DFT results

monoclinic magnesium scandium hafnium nitride MgSc2HfN4 (No. 10) was studied in PET-MAD-S 1.6 (machine-learned potential), where its bulk modulus equals 197 GPa.
Hf6CN2 (P-31m) was studied in SevenNet-0 (machine-learned potential), where its bulk modulus equals 176 GPa.